DFT results

[MACE-MPA-0 (machine-learned potential)] ordered Hf0.25Ti0.75Zn in I4/mmm, no. 139: volume per atom = 16.2 Å^3/atom